| crystal | system | theory | remark | result |
|---|---|---|---|---|
| reaction Al(hfac)Cl2* → Al(hfac)Cl* + Cl* on Al-terminated θ-CuAl2(001) | hfac: hexafluoroacetylacetonate | r2SCAN+rVV10//rev-vdW-DF2 | this method puts whole depositions too far uphill | ΔE_rxn (species adsorbed separately) -0.15 eV |
| a-MoO₃ surface (4.1 OH nm⁻²) representing the native oxide of molybdenum | reaction O-[C3H9Si]* + Hf(NMe2)4 → O-Hf(NMe2)3* + [C3H9Si]NMe2 (Hf(NMe2)4 = tetrakis(dimethylamido)hafnium) at a full inhibitor layer of (dimethylamino)trimethylsilane (bound by SiMe3(NMe2) + H* → SiC3H9* + C2H7N; 2.7 per nm²), less one molecule per cell,, in-plane cell area 1.46 nm² | rev-vdW-DF2//r2SCAN+rVV10 | not checked against measurements; a structure isn't fully relaxed; may be too low, as electrons probably enter the slab's coarsely sampled conduction band; one patch of a glass that a learned potential made | energy of the separated products relative to the separated reactants -0.16 eV |